Computed values

crystal  symmetry  system  functional  result
rock-salt titanium nitride  -  +1.5% biaxial strain in the (001) plane, other dimensions held  DFT (PBEsol)  mean nearest-neighbor separation 2.102 Å; minimum first-shell coordination distance d_min of Ti 2.102 Å; longest Ti–X distance (X = first-shell neighbor) 2.134 Å
LiAuCuAl  F-43m  on the lattice of LiAuAgAl  DFT (PBEsol)  mean nearest-neighbor separation 2.723 Å; mean Cu-site bond distance (CN = 8) 2.723 Å